First-principles data

| Formula | Space group | Case | Theory | Result |
|---|---|---|---|---|
| Ga$_{2}$SiSe | I-42d, No. 122 | (110) facet, 10.0 Å thick layer | HSE06 | ionization energy 5.39 eV |
| La$_{3}$YNi$_{4}$O$_{10}$ (lanthanum yttrium nickel oxide) | Pm, No. 6 | - | PET-MAD-S 1.6 (machine-learned potential) | bulk modulus 135 GPa |
| B4C | Cm | Ge substituting for C (site 1 of 3), 1 in 12 | PET-OMat-S (machine-learned potential) | substitution energy 2.11 eV |
| Cr2Se2ClI | Pmm2 | - | HSEsol | calculated widest gap near the Fermi level 0.837 eV; calculated gap between filled and empty levels 0.837 eV; largest spin moment on one atom 3.146 μB |